Calculated properties

Ta6AlBi intermetallic (space group F4_132)
functional: DFT (r2SCAN)
density: 14.88 g/cm³
energy above competing phases: 103 meV/atom
cohesive energy: 6.72 eV/atom
states at Fermi level: 0.99 per eV per atom